Simulation summary

1. Cu2HgI4 (space group P-42m, #111), Ga dopant on a Hg site (Ga(Hg)), substituted fraction x = 1/4: LDA (remark: doubtful) net spin moment of the cell 0.472 μB, largest spin moment on one atom 0.127 μB
2. MgAg2TiS4 (space group I-4, #82), Br dopant on a S site (Br(S)), substituted fraction x = 1/16: TPSS net spin moment of the cell 1 μB, largest spin moment on one atom 0.772 μB
3. ordered GeS0.375Se0.625 (space group P1, #1), neutral Ge vacancy (V(Ge)) (site 6 of 6), 32-atom host supercell: r2SCAN+rVV10 net spin moment of the cell 0.000 μB, largest spin moment on one atom 0.000 μB
4. Mg5MnS6 (space group C2/m, #12), Se dopant on a S site (Se(S)) (site 1 of 2), Se doping level: 4.17%: mTASK net spin moment of the cell 20 μB, largest spin moment on one atom 4.622 μB
5. MgCu2SiS4 (space group Pmn2_1, #31), Ta dopant on a Mg site (Ta(Mg)), substituted fraction x = 1/4: PBEsol net spin moment of the cell 1 μB, largest spin moment on one atom 0.453 μB
6. HfTi3C2N2 (space group P4mm), V substituting for Ti (site 1 of 3), 1 in 12: HISS net spin moment of the cell 1.392 μB, largest spin moment on one atom 2.047 μB
7. CaNi2P2O8 (space group R-3, #148), Ba dopant on a Ca site (Ba(Ca)), substituted fraction x = 1/4: r2SCAN+rVV10 net spin moment of the cell 0.000 μB, largest spin moment on one atom 1.697 μB
8. SrWO4 (space group C2/c, #15), Ge dopant on a W site (Ge(W)), substituted fraction x = 1/4: r2SCAN net spin moment of the cell 1.999 μB, largest spin moment on one atom 0.602 μB
9. Sc5NCl8 (space group C2/m, #12), neutral Sc vacancy (V(Sc)) (12-fold site), 28-atom host supercell: BEEF-vdW (remark: doubtful: the moment doesn't fit the electron count, so bands are partly filled on this k-mesh) net spin moment of the cell 0.692 μB, largest spin moment on one atom 0.108 μB
10. triclinic BiTaO4, Fe dopant on a Ta site (Fe(Ta)) (site 2 of 2), Fe doping level: 25%: OFR2 (remark: doubtful: the moment doesn't fit the electron count, so bands are partly filled on this k-mesh) net spin moment of the cell 2.043 μB, largest spin moment on one atom 1.978 μB
11. InGa3TeSe3 (space group P3m1, #156), Sb dopant on a Se site (Sb(Se)) (site 2 of 3), substituted fraction x = 1/12: r2SCAN+D3(BJ) (remark: doubtful: the moment doesn't fit the electron count, so bands are partly filled on this k-mesh) net spin moment of the cell 0.556 μB, largest spin moment on one atom 0.054 μB
12. Pd5S2 (space group P-1, #2), Mn dopant on a Pd site (Mn(Pd)) (10-fold site), substituted fraction x = 1/20: N12-SX net spin moment of the cell 4.106 μB, largest spin moment on one atom 4.065 μB
13. CdZn5S2Se4 (space group P1), As substituting for Se (site 2 of 4), 1 in 8: TASK (remark: doubtful: the moment doesn't fit the electron count, so bands are partly filled on this k-mesh) net spin moment of the cell 0.556 μB, largest spin moment on one atom 0.122 μB
14. GaAl4P4As (space group Cm, #8), neutral P vacancy (V(P)) (site 1 of 4), 30-atom host supercell: r2SCAN net spin moment of the cell 0.999 μB, largest spin moment on one atom 0.062 μB
15. pyrochlore Gd2Sn2O7, Cl dopant on an O site (Cl(O)) (next to 4 Gd), substituted fraction x = 1/28: HSE06 (remark: doubtful) net spin moment of the cell 56.5 μB, largest spin moment on one atom 6.861 μB
16. ferroelectric LiTaO3 (space group R3c, #161), Cd dopant on a Ta site (Cd(Ta)), substituted fraction x = 1/8: r2SCAN+rVV10 net spin moment of the cell 1 μB, largest spin moment on one atom 0.316 μB
17. Ag2CuVTe4 (space group P-42m, #111), Co dopant on a Cu site (Co(Cu)), substituted fraction x = 1/4: rMS-RPBEl net spin moment of the cell 2 μB, largest spin moment on one atom 1.820 μB
18. SbTe (space group P-3m1, #164), Fe dopant on a Sb site (Fe(Sb)) (site 2 of 3), substituted fraction x = 1/24: r2SCAN (remark: doubtful: the moment doesn't fit the electron count, so bands are partly filled on this k-mesh) net spin moment of the cell 3.786 μB, largest spin moment on one atom 3.408 μB
19. Bi3SbSe3Te3 (space group Cm, #8), Pb dopant on a Bi site (Pb(Bi)) (site 2 of 3), substituted fraction x = 1/9: HSE06+D3(BJ) (remark: doubtful) net spin moment of the cell 0.500 μB, largest spin moment on one atom 0.091 μB
20. CsNaHgS2 (space group C2/m), neutral Na vacancy, 30-atom cell: LDA (remark: doubtful: the moment doesn't fit the electron count, so bands are partly filled on this k-mesh) net spin moment of the cell 0.844 μB, largest spin moment on one atom 0.185 μB
21. orthorhombic CaZrO3 (space group Pnma), Ta substituting for Ca, 12.5% Ta: AM05 net spin moment of the cell 0.999 μB, largest spin moment on one atom 0.510 μB
22. Sc2ZnO4 (space group R3m, #160), neutral Sc vacancy (V(Sc)) (6-fold site), 28-atom host supercell: r2SCAN net spin moment of the cell 3 μB, largest spin moment on one atom 0.767 μB
23. rhombohedral In2O3, Na dopant on an In site (Na(In)), substituted fraction x = 1/16: r2SCAN+rVV10 net spin moment of the cell 2 μB, largest spin moment on one atom 0.278 μB
24. TiO2-II (space group Pbcn, #60), Cu dopant on a Ti site (Cu(Ti)), Cu doping level: 25%: PBEsol net spin moment of the cell 0.936 μB, largest spin moment on one atom 0.408 μB